Compound & Space group & Case & Theory & Remark & Result \\
\hline
HfTiC2 & Pmmn & - & DFT (PBE) & - & density of states within about 0.4 eV of the Fermi level 0.155 states/eV per atom \\
Co$_2$NiSi$_6$ & C2/m & platinum-for-nickel substitution, site fraction 1/4 & optB88-vdW & - & density of states within about 0.4 eV of the Fermi level 0.253 states/eV per atom \\
Nb$_2$W$_2$SSe$_7$ & Pm & arsenic-for-selenium substitution (site 7 of 7), site fraction 1/14 & DFT (r2SCAN) & - & density of states within about 0.4 eV of the Fermi level 0.402 states/eV per atom \\
cubic niobium(IV) carbide & - & hafnium-for-niobium substitution, site fraction 1/16 & DFT (r2SCAN) & - & density of states within about 0.4 eV of the Fermi level 0.348 states/eV per atom \\
NbWSe$_3$Te & P3m1 & - & optB86b-vdW & doubtful & density of states within about 0.4 eV of the Fermi level 0.467 states/eV per atom \\
BaPtP & P213 & Se substituting for P, 1 in 16 & PBE+rVV10L & - & density of states within about 0.4 eV of the Fermi level 0.392 states/eV per atom \\
NbNi$_3$ & Pmmn & tantalum-for-niobium substitution, site fraction 1/8 & DFT (r2SCAN) & - & density of states within about 0.4 eV of the Fermi level 0.614 states/eV per atom \\
alpha-ThSi2-type lanthanum disilicide & I4$_1$/amd & - & DFT (r2SCAN) & - & density of states within about 0.4 eV of the Fermi level 0.434 states/eV per atom \\
Mn2CoAuAl4 & Pmmm & - & DFT (PBE) & - & density of states within about 0.4 eV of the Fermi level 0.537 states/eV per atom; spin polarisation near the Fermi level -26.00 %; largest spin moment on one atom 2.343 μB \\
Pt$_3$CuAl$_4$ & R3 & tin-for-aluminum substitution (next to 1 Cu and 6 Pt), 12.5% Sn substitution & r²SCAN+rVV10+SOC & - & density of states within about 0.4 eV of the Fermi level 0.253 states/eV per atom \\
corundum-type Ti2O3 & R-3c & - & RPBE & doubtful & density of states within about 0.4 eV of the Fermi level 0.501 states/eV per atom \\
CoCuGe2 & Pmn21 & Pd substituting for Co, 25% Pd & DFT (PBEsol) & - & density of states within about 0.4 eV of the Fermi level 0.404 states/eV per atom \\